[DFT-r2SCAN] amorphous Al38Mg32La21Si9 oxide (remark: a learned potential made the glass): formation energy per atom = -3.157 eV per atom
[r²SCAN+D3] a-Si5As17Se78 (remark: a learned potential made the glass): formation energy per atom = -0.042 eV per atom
[DFT-r2SCAN] amorphous Si79Mg11Ti10 oxide (remark: a learned potential made the glass): formation energy per atom = -2.929 eV per atom
[DFT-r2SCAN] amorphous Si91Ti9 oxynitride with 5% N (remark: a learned potential made the glass): formation energy per atom = -2.813 eV per atom
[DFT-r2SCAN] a-(SiO2)0.8(MgO)0.2 (remark: a learned potential made the glass): formation energy per atom = -2.902 eV per atom
[DFT-r2SCAN] amorphous La58Si42 oxynitride with 10% N (remark: a learned potential made the glass): formation energy per atom = -3.204 eV per atom
[DFT-r2SCAN] amorphous Si77Y23 oxide (remark: a learned potential made the glass): formation energy per atom = -3.083 eV per atom
[DFT-r2SCAN] a-(MgO)0.506(Al2O3)0.176(SiO2)0.318 (remark: a learned potential made the glass): formation energy per atom = -2.976 eV per atom